Compound, Space group, Case, Functional, Remark, Result
Pb4 S2 Se1 Te1, Fmm2, -, DFT (PBEsol), doubtful, density of states within about 0.2 eV of the Fermi level 0.009 states/eV per atom
Ru2PtAgAl, I4mm, +4.5% uniaxial strain along [110], MS2, -, "density of states within about 0.2 eV of the Fermi level 1.000 states/eV per atom; uniaxial stress, positive in tension 8.232 GPa"
Mo1 N2 Nb1, P-3m1, at 10 GPa, DFT (PBEsol), -, density of states within about 0.2 eV of the Fermi level 0.339 states/eV per atom
niobium(IV) telluride (NbTe2), -, two-dimensional structure, DFT (PBE), -, density of states within about 0.2 eV of the Fermi level 0.756 states/eV per atom